First-principles data

crystal; space group; case; functional; remark; result
Mo2NiPdSi2; F-43m, No. 216; -; PET-OMat-S (machine-learned potential); without LO-TO splitting; highest optical phonon frequency at Γ 329 cm-1
Cu2Fe2O5S2Sr3; I4/mmm, No. 139; -; r²SCAN; -; cell volume per atom 14.5 Å³ per atom
VNi2Pb; P21/m; -; PBEsol; -; electronic density of states near the Fermi level (within about 0.2 eV) 0.984 states/eV per atom
GaMg4Sn5; P4/mmm, No. 123; +3% uniaxial strain along [110], other dimensions held; PBEsol; -; calculated energy gap 0.00 eV
C3Ge7Sn6; Pm, No. 6; -; vdW-DF-C09; -; calculated energy gap 0.00 eV
C2H18CdN2O12S2; P-1; +1.6% biaxial strain in the (001) plane; rVV10; doubtful: the cell isn't fully relaxed; calculated energy gap 4.30 eV
Cd2S2SnTe; P3m1, No. 156; on the lattice of Pb2SnS2Te; HSE06; doubtful: a control may not isolate what it is meant to, or may not be quite as described; calculated energy gap 0.52 eV
IOY; R-3m, No. 166; +2.4% biaxial strain in the (0001) plane; r²SCAN+rVV10; -; calculated energy gap 2.72 eV
BaKP; F-43m, No. 216; -; HSE06; doubtful; orientationally averaged effective hole mass (harmonic average) 1.244 mₑ
cubic Al3Ti; -; -; PET-MAD-S 1.6 (machine-learned potential); -; cell volume per atom 15.5 Å³ per atom
Li4MgP2; R-3m, No. 166; -; r²SCAN; -; orientationally averaged effective hole mass (harmonic average) 0.795 mₑ
Cs2HgRb2Sb2; R-3m, No. 166; on the lattice of Cs2K2HgSb2; r²SCAN; -; compression modulus 13 GPa
C14H12CoN2O10; P-1, No. 2; -; LDA+U; doubtful: the run may have ended in a false, metastable or unconverged electronic or spin state; magnetic moment per atom 0.03 μB/atom
CdCr2O6Ti; R3, No. 146; -; r²SCAN; -; "single-crystal elastic constant C33 268.9 GPa; single-crystal elastic constant C44 89.36 GPa; maximum local spin moment 2.599 μB; νH 0.314; aggregate compressional wave velocity VP 7.511 km s⁻¹; transverse elastic wave velocity in the polycrystal 3.915 km s⁻¹"
Hf4ZrTiN4O6; Cm; at 6 GPa; GLLB-SC; -; calculated minimum direct energy gap 4.027 eV
FePdSe4; C2/m; spins up-up-down; rev-vdW-DF2+SOC; doubtful; energy difference E − E(ferromagnetic start) 18.39 meV per Fe atom
CrHf5Mn6; Immm, No. 71; -; PBEsol; doubtful; magnetic moment per atom 0.21 μB/atom
PdAuAl2; P-3m1; -; TM; -; electronic density of states near the Fermi level (within about 0.4 eV) 0.418 states/eV per atom
AgAlBa2; R3m, No. 160; -; r²SCAN; -; compression modulus 13 GPa
AlC6Zr5; C2/m, No. 12; -; PET-MAD-S 1.6 (machine-learned potential); -; wavenumber of the lowest-lying optical phonon at the Brillouin zone centre (negative if imaginary) 145.3 cm-1
GaLa2Te; R-3m, No. 166; -; r²SCAN; -; "single-crystal elastic constant C13 42.24 GPa; single-crystal elastic constant C33 86.54 GPa; single-crystal elastic constant C44 42.34 GPa; νH 0.314; aggregate compressional wave velocity VP 3.691 km s⁻¹; transverse elastic wave velocity in the polycrystal 1.923 km s⁻¹"
Sr3MnN3; P63/m; -1% biaxial strain in the (0001) plane; PBEsol; -; magnetic moment per atom 0.17 μB/atom
AsS3Si; C2/m, No. 12; -; evGW0@r²SCAN; -; "calculated minimum direct energy gap 2.619 eV; median optical excitation energy 5.184 eV"
CrF6; R-3; +1.5% biaxial strain in the (11-20) plane; HSE06; -; calculated energy gap 3.39 eV